Calculated properties

crystal; symmetry; case; theory; remark; result
Sr-In-Sn compound Sr3In2Sn9; Immm, #71; -; DFT (r2SCAN); -; Fermi-level density of states 0.44 per eV per atom
Hf2ZnSb3 (hafnium zinc antimonide); P-4m2, #115; -; DFT (r2SCAN); -; "absorption cross section per unit volume of a small sphere in water from 400 to 700 nm 12 μm²/μm³; absorption cross section per unit volume of a small sphere in water from 700 to 1350 nm 6.7 μm²/μm³"
Ti2ON2; P1, #1; -; DFT (r2SCAN); -; "shear elastic modulus 113 GPa; Young's modulus 292 GPa; lateral contraction ratio ν 0.29; density 4.43 g/cm³; bulk modulus 228 GPa; elastic anisotropy index Aᵁ 0.01"
KCu2ICl2; P21/m; -; hybrid DFT (HSE06); -; "calculated minimum direct energy gap 3.53 eV; calculated band gap including spin-orbit coupling 3.44 eV; calculated minimum direct band gap with spin-orbit coupling 3.44 eV"
Ni(BF4)2; C2/c, #15; -; r2SCAN+U+rVV10; -; "elastic stiffness C44 10.5 GPa; elastic stiffness C55 19.3 GPa; elastic stiffness C66 7.4 GPa; elastic stiffness C15 -16.6 GPa; elastic stiffness C25 -1.9 GPa; elastic stiffness C35 -4.8 GPa"
Ti-Nb-Rh compound Ti2Nb2Rh; I4/mmm, #139; -; DFT (r2SCAN); -; "plasma energy 5.27 eV; root mean square (RMS) electron velocity on the Fermi surface 4.41 ×10⁵ m/s; ρλ 8.16 ×10⁻¹⁶ Ω m²; ω_p,min 3.11 eV; ħω_p (max) 6.06 eV; figure of merit ρλ along the optimal transport axis 6.11 ×10⁻¹⁶ Ω m²"
ScVTe2O8; P2_1/c, #14; -; r2SCAN+rVV10; -; "rate of change of the band gap with pressure -73.5 meV/GPa; calculated volume deformation potential of the band gap a_V 3.45 eV; calculated volume deformation potential of the minimum direct band gap 3.56 eV; bulk modulus 46.9 GPa"
La-Ag-In compound La3Ag2In2; C2/m, #12; -; DFT (r2SCAN); -; "absorption cross section per unit volume of a small sphere in water from 400 to 700 nm 27 μm²/μm³; absorption cross section per unit volume of a small sphere in water from 700 to 1350 nm 5.9 μm²/μm³"
La3Ag2; I4/mmm; -; DFT (r2SCAN); -; ρλ product along the least favorable axis 88.7 ×10⁻¹⁶ Ω m²
BaPrTcN4 (barium praseodymium technetium nitride); P2_1/m, #11; -; hybrid DFT (HSE06); 4f levels left out; calculated minimum direct energy gap 2.73 eV
Mn5O8; R-3m; -; r2SCAN+U; -; electron effective mass m* 1.90 m0
La2MgPd4Sb3 (lanthanum magnesium palladium antimonide); P-4m2, #115; 121Sb Mössbauer effect; DFT (r2SCAN); -; average isomer shift relative to InSb 1.94 mm/s
Ca-Cu-Ga compound Ca2Cu2Ga; Immm, #71; -; DFT (r2SCAN); -; "plasma energy 4.43 eV; root mean square (RMS) electron velocity on the Fermi surface 6.15 ×10⁵ m/s; ρλ 16.7 ×10⁻¹⁶ Ω m²; ω_p,min 2.68 eV; ħω_p (max) 5.81 eV; figure of merit ρλ along the optimal transport axis 10.8 ×10⁻¹⁶ Ω m²"
Sc-Ni-Pd compound Sc6NiPd5; Immm, #71; -; DFT (r2SCAN); -; "number of electrons in occupied 3d states per Sc atom 1.8; centroid of the occupied Sc 3d PDOS (E_F = 0) -2.42 eV; number of electrons in occupied 3d states per Ni atom 8.9; centroid of the occupied Ni 3d PDOS (E_F = 0) -1.96 eV; number of electrons in occupied 4d states per Pd atom 9.3; centroid of the occupied Pd 4d PDOS (E_F = 0) -3.77 eV"
YSc2Ni2; P4/mbm; -; DFT (r2SCAN); -; "imaginary part of the interband dielectric function at 3 eV 12; imaginary part of the interband dielectric function at 5 eV 5.9"
K2Sn2S3 (potassium tin sulfide); I2_13, #199; -; hybrid DFT (HSE06); -; "calculated minimum direct energy gap 1.60 eV; calculated band gap including spin-orbit coupling 1.37 eV; calculated minimum direct band gap with spin-orbit coupling 1.37 eV"